First-principles data

Calculations on Ag on Hf's site in monoclinic HfO2 (P21/c) (net spin 0 μB at charge +1 and 1 μB at charge 0) with HISS (remark: one charge is never the lowest (negative U)) yield a mass-weighted displacement ΔQ between the charge states (+1/0) of 4.63 amu^½ Å and a largest displacement of an atom between the charge states (+1/0) of 0.69 Å. With r2SCAN, we obtain for Ge on N's site in β-Si3N4 (P63/m) (on the N site with 3 Si neighbours at a mean 1.73 Å, net spin 1 μB at charge +2 and 0 μB at charge +1) (remark: one charge is never the lowest (negative U); one charge would lose its carrier to a band) a mass-weighted displacement ΔQ between the charge states (+2/+1) of 1.19 amu^½ Å and a largest displacement of an atom between the charge states (+2/+1) of 0.09 Å. Calculations on interstitial Rh in 4H-SiC (P63mc) (net spin 0 μB at charge +3 and 1 μB at charge +2) with r2SCAN yield a mass-weighted displacement ΔQ between the charge states (+3/+2) of 0.91 amu^½ Å and a largest displacement of an atom between the charge states (+3/+2) of 0.09 Å. Calculations on the C interstitial (C_i) in alpha-aluminum(III) oxide (R-3c) (net magnetization 0 μB (q = 0), 1 μB (q = -1)) with HSE06 yield a mass-weighted displacement ΔQ between the charge states (0/-1) of 2.32 amu^½ Å and a largest displacement of an atom between the charge states (0/-1) of 0.31 Å. With r2SCAN, we obtain for a S atom occupying an O lattice site (S_O) in baddeleyite (zirconium(IV) oxide) (O sublattice position coordinated by 3 Zr atoms, mean separation 2.09 Å, total spin magnetization 1 μB (charge state +5), 0 μB (charge state +4), metastable state of the +4 defect) (remark: it has rearranged away from the named sites; one charge is never the lowest (negative U); an unsure charge correction; one charge would lose its carrier to a band) a mass-weighted displacement ΔQ between the charge states (+5/+4) of 2.19 amu^½ Å and a largest displacement of an atom between the charge states (+5/+4) of 0.13 Å. With r2SCAN, we obtain for a vacancy of O next to a vacancy of O in wurtzite ZnO (P63mc) (net spin 1 μB at charge +3 and 0 μB at charge +2) (remark: one charge is never the lowest (negative U); the pair isn't bound at some charges; one charge would lose its carrier to a band) a mass-weighted displacement ΔQ between the charge states (+3/+2) of 5.67 amu^½ Å and a largest displacement of an atom between the charge states (+3/+2) of 0.42 Å. Calculations on the Mo interstitial (Mo_i) in hexagonal gallium mononitride (M_tot = 0 μ_B at q = +4, M_tot = 1 μ_B at q = +3, metastable state at q = +3) with r2SCAN (remark: a lower electronic state was found) yield a mass-weighted displacement ΔQ between the charge states (+4/+3) of 3.30 amu^½ Å and a largest displacement of an atom between the charge states (+4/+3) of 0.21 Å. With HSE06, we obtain for extra O atom at an interstitial site near the amorphous Al2O3/amorphous InGaZn4O7 interface (interface #2, 0.6 Å into a-InGaZn4O7, bonds: In ×1, O ×1, Zn ×1 for charge 0 and Al ×1, In ×2, Zn ×1 for charge -2) (remark: one site in one model; a metastable level; the glass itself may hold the carrier; not converged with the cell's size; this method missed its lab check; includes rebonding) a mass-weighted displacement ΔQ between the charge states (0/-1) of 12.7 amu^½ Å.